Simulation summary

Crystal & Space group & Functional & Remark & Enthalpy of mixing ΔH$_{mix}$ from the Cmmm end members Sc$_6$Zn$_5$Si and Lu$_6$Zn$_5$Si [meV atom⁻¹] \\
\hline
Lu$_5$ScZn$_5$Si & Cmm2 & vdW-DF-cx & doubtful: it includes the strain energy of another functional's geometry & 2.763 \\